Simulation summary

When interstitial H at the coherent twin boundary on (111) in germanium [Fd-3m] (charge state +1, relative to its most stable bulk site) is calculated with HSE06 on r2SCAN geometries (VASP) (remark: not checked against measurements), the site energy at 0.0 Å from the fault center with 2 Ge neighbors is -0.084 eV.
We ran HSE06 on r2SCAN geometries (VASP) on Ga on Si's site at the triple Shockley stacking fault (5,3) on (0001) in SiC [P63mc] (4H polytype, Zhdanov numbers counted towards the Si face, charge -1, relative to its hexagonal site in the bulk on the polar fault's lower-energy side) (remark: not checked against measurements; uncertain by about 0.01 eV from the potential step across the fault) and found that its segregation energy E_seg (negative if favorable) in locally cubic stacking, 0.9 Å from the fault center on the anion-face side is 0.139 eV and its segregation energy in a hexagonally stacked layer 1.6 Å from the fault centre towards the cation face is 0.063 eV.